DFT results

tetragonal AlHf2 in I4/mmm / revTPSS / DOS within ~0.2 eV of EF 0.434 states/eV per atom / average Fermi velocity 5.366 10⁵ m/s
trigonal Ga2In2NSb3 in P3m1, +1.2% [11-20]/[0001] shear strain / DFT (PBEsol) / DOS within ~0.2 eV of EF 0.196 states/eV per atom / E_strained − E_unstrained 0.242 meV per atom / tangential stress 0.248 GPa
rhombohedral PtFrF6 in R-3m, (0001) plane strained biaxially by -1% / r2SCAN meta-GGA / DOS within ~0.2 eV of EF 1.610 states/eV per atom / E_strained − E_unstrained 0.072 meV per atom / average in-plane normal stress (+ tensile, − compressive) -0.182 GPa
orthorhombic Al3Ca2 in Immm / r2SCAN meta-GGA / DOS within ~0.2 eV of EF 0.543 states/eV per atom / directionally averaged bare plasma frequency 4.915 eV / ρ0λ averaged over transport directions 14.89 10⁻¹⁶ Ω m²
orthorhombic Al4RhRu3 in Pmmm / OFR2 / DOS within ~0.2 eV of EF 0.657 states/eV per atom
tetragonal Pt8Co in I4/mmm, pressure: 10 GPa / DFT (PBEsol) (remark: doubtful: two programs disagree under PBEsol) / DOS within ~0.2 eV of EF 1.318 states/eV per atom
cubic AlNiGe in F-43m, pressure: 4 GPa / r2SCAN meta-GGA / DOS within ~0.2 eV of EF 0.322 states/eV per atom / average Fermi velocity 9.334 10⁵ m/s
trigonal NiRu2 in P-3m1, (0001) plane strained biaxially by +0.8% / DFT-LDA / DOS within ~0.2 eV of EF 1.419 states/eV per atom / average Fermi velocity 3.580 10⁵ m/s
NdRuAsO in P4/nmm / HSE06 hybrid DFT / DOS within ~0.2 eV of EF 0.586 states/eV per atom / DOS spin polarization near EF 73.20 % / maximum local spin moment 3.008 μ_B
trigonal SnSeTe in P3m1 / rVV10+SOC / DOS within ~0.2 eV of EF 0.584 states/eV per atom
orthorhombic FeB2 in Pmmn / DFT-LDA / DOS within ~0.2 eV of EF 0.294 states/eV per atom
IrNiCuAl in F-43m / HISS / DOS within ~0.2 eV of EF 0.288 states/eV per atom / average Fermi velocity 7.083 10⁵ m/s / Hill-averaged shear modulus GH 79.77 GPa / Hill Young's modulus EH 213.3 GPa / c11 270.4 GPa / c12 192.6 GPa
tetragonal WNi4 in I4/m / r²SCAN+rVV10 / DOS within ~0.2 eV of EF 0.865 states/eV per atom
Pd2AuZn3 in P4/mmm, +1.5% biaxial strain in the (001) plane, other dimensions held / HSE06 hybrid DFT / DOS within ~0.2 eV of EF 0.227 states/eV per atom / E_strained − E_unstrained 5.950 meV per atom / average in-plane normal stress (+ tensile, − compressive) 4.001 GPa
monoclinic Mn2Y2CSi2 in C2/m, pressure: 1.5 GPa / r2SCAN meta-GGA / DOS within ~0.2 eV of EF 0.477 states/eV per atom / DOS spin polarization near EF -18.66 % / maximum local spin moment 1.792 μ_B
monoclinic FeCo2 in C2/c, +2.4% uniaxial deformation along [010] / vdW-DF2 / DOS within ~0.2 eV of EF 0.965 states/eV per atom / DOS spin polarization near EF -63.74 % / maximum local spin moment 2.578 μ_B